formula; symmetry; case; theory; remark; result; expt.
fluorite-type scandium dihydride(110) surface; -; thickness t = 8.4 Å; PET-OMAD-S (machine-learned potential); -; E_surf 1.33 J/m^2; -
monoclinic silicon diselenide; P21/c, no. 14; Cl at the Se position (ClSe) (site 1 of 4), with 3.12% chlorine; HSE06@PBE; -; "computed largest eigenvalue gap in the neighborhood of the Fermi level 1.594 eV; computed gap between the highest occupied and lowest unoccupied levels 1.594 eV; net spin magnetic moment per cell 1 μ_B; largest local spin magnetic moment μ_spin 0.229 μ_B"; undoped SiSe2 (phase not stated): band gap 2.4 eV
monoclinic LiAg2(001) surface; P2/m, no. 10; thickness t = 20.2 Å; r²SCAN; -; E_surf 0.85 J/m^2; -
orthorhombic TiNiSi2(100) surface; Pmn21, no. 31; thickness t = 3.8 Å; LDA; -; N(E) within ~0.2 eV of E_F 0.591 states/eV per atom; -
monoclinic ordered MoS0.5Se1.5; Cm, no. 8; nanosheet, layer number N = 1; optB88-vdW; doubtful; IP 5.41 eV; -
orthorhombic NbW2(010) surface; Fmmm, no. 69; thickness t = 11.4 Å; GGA-PBE; -; E_surf 2.94 J/m^2; -
orthorhombic HfTaNb4N6; Amm2, no. 38; neutral Nb vacancy defect (VNb) (site 2 of 4), vs. pure elements, 24 atoms/cell; GGA-PBE; doubtful: it includes the strain energy of another functional's geometry; formation energy 1.28 eV; -
rhombohedral InBNSb(11-20) surface; R3m, no. 160; thickness t = 3.6 Å; LDA; -; electron affinity χ 3.56 eV; -
4H-tin disulfide; -; nanosheet, layer number N = 1; LDA (VWN); -; computed smallest direct gap 1.653 eV; bulk SnS2 (CdI2 type (C6), P-3m1): smallest direct gap 2.88 eV (direct transition, optical absorption)
monoclinic ordered W0.5Mo0.5O3; Pc, no. 7; Cl at the O position (ClO) (site 3 of 6), with 8.33% chlorine; TPSS; doubtful: the moment doesn't fit the electron count, so bands are partly filled on this k-mesh; computed gap between the highest occupied and lowest unoccupied levels 0.000 eV; -
MnP-type tungsten phosphide(001) surface; -; thickness t = 12.5 Å; GGA-PBEsol; -; E_surf 2.46 J/m^2; -
monoclinic Hf2Zr6C3N5; C2, no. 5; -; PET-MAD-S 1.6 (machine-learned potential); -; "modulus of rigidity (Hill average) 156.2 GPa; Young's modulus (Voigt–Reuss–Hill average) 375.2 GPa; highest Γ-point phonon frequency of the simulation cell 600.2 cm^-1; formation energy referenced to the I4/mmm phases of HfZr3N4 and HfZr3C4 -66.38 meV per atom"; -